DFT results

formula; space group; method; result
ZnB2O4; I-4; r2SCAN, quasi-harmonic to first order; "α_V/3 at 300 K (r2SCAN) 4.0 ×10⁻⁶ K⁻¹; mean linear CTE (300–1000 K, r2SCAN) 6.1 ×10⁻⁶ K⁻¹; r2SCAN Grüneisen parameter γ at 300 K 0.86; constant-volume thermal pressure coefficient at 300 K from the r2SCAN functional 2.32 MPa/K"
BaAgBiSe3; P2_1/m; r2SCAN+rVV10 with the gap of HSE06, with independent particles; "imaginary part of the film's refractive index at 193 nm 1.76; real part of the film's complex refractive index at 193 nm 1.34"
Ba3Bi4O12; Im-3m; r2SCAN; "reflectivity difference ΔR between polarisations at λ = 633 nm 0 points; mean interband contribution to Im ε between 800 and 2500 nm 4.1; ⟨σ_abs⟩/V over the 700–1350 nm band for a small sphere in H₂O 32.1 μm² per μm³; ⟨σ_abs⟩/V over the 400–700 nm band for a small sphere in H₂O 9.9 μm² per μm³"
Mn5Fe2H13; R3; r2SCAN; V/N 7.5 Å3/atom